Calculated properties

DD-PBE0 on HSE06 geometries gives Si on Ga's site next to interstitial O in β-Ga2O3 (C2/m) (charge 0, spin 1/2, on the Ga site with 4 O at a mean 1.84 Å, about C1 symmetry, nucleus: O with 3 Ga at 1.84 to 1.93 Å, 2.18 Å from the atom with the most spin) (remark: this charge is never the stable one) an isotropic ¹⁷O hyperfine constant A_iso of -36.9 MHz, an anisotropic part b of the ¹⁷O hyperfine interaction (A∥ = a_iso + 2b) of -19.3 MHz, an electric quadrupole interaction constant eQV_zz/h of O-17 of 4.90 MHz and a net unpaired spin inside the atomic Voronoi polyhedron of 0.105 electrons.
PBE0-D3(BJ) on r2SCAN+rVV10 geometries predicts that the reaction Si-C + HF → Si-F + H-C of one molecule with one Si-C bond in amorphous SiBCN network in which 8% of the atoms are hydrogen (simulation cell Si₂₈B₂₄N₅₄C₈H₁₀) (at the bond with the lowest transition state found) (remark: barely checked against measurements; the glass is a bond-switching model; this glass's gap and easiest reactions may be those of defects; probably about 0.2 eV too low, to judge by coupled cluster on molecules; the molecule may have easier ways to react; the attacked bond doesn't fully break) has an E_act with respect to the molecule's most favorable state next to the bond of 0.29 eV.